First-principles data

crystal & space group & system & theory & remark & result \\
\hline
SnCu & P6/mmm, #191 & - & HSE06 & - & theoretical bandgap 0.0 eV \\
ordered Ga₀.₂₅Al₀.₇₅P₀.₇₅Sb₀.₂₅ & Cm, #8 & - & r2SCANh & - & mean atomic volume 22 Å³/atom \\
ordered BaSrTiTe₃.₅Se₀.₅ & P1, #1 & - & PBEsol & - & min. optical phonon freq. at Γ (imag. as negative) 26.71 cm^-1 \\
Ga₅Mg & P6̄2m, #189 & - & PBEsol & doubtful & electronic density of states near the Fermi level (within about 0.2 eV) 0.360 states/eV per atom \\
bcc Au & - & - & PBEsol & - & electronic density of states near the Fermi level (within about 0.4 eV) 0.277 states/eV per atom \\
ordered Mg₀.₄Zn₀.₆O & I4/mmm, #139 & ε_biax = +1% in the (001) plane & PBEsol & - & mean atomic volume 10 Å³/atom \\
ordered LaAlSe₁.₅S₀.₅ & Cm, #8 & - & r2SCAN & - & formation energy -1.6 eV/atom \\
AlIrRuHf & F4̄3m, #216 & - & LDA & - & formation energy -0.9 eV/atom \\
Ti5TaAu2 & P-4m2 & - & r2SCAN & - & mean atomic volume 17 Å³/atom \\
CuLaTe & P6̄m2, #187 & - & PET-OMat-S (machine-learned potential) & - & formation energy -0.8 eV/atom \\
AuCa₂ & I4/mmm, #139 & - & LDA & doubtful & electronic density of states near the Fermi level (within about 0.2 eV) 0.711 states/eV per atom; mean magnitude of the group velocity on the Fermi surface 5.121 10⁵ m/s \\
ordered In₀.₇₅Ga₀.₂₅Te₀.₅Se₀.₅ & R3m, #160 & shear strain of +2.25% between the [11̄00] and [112̄0] directions & PBE0+SOC & - & theoretical direct band gap 0.930 eV \\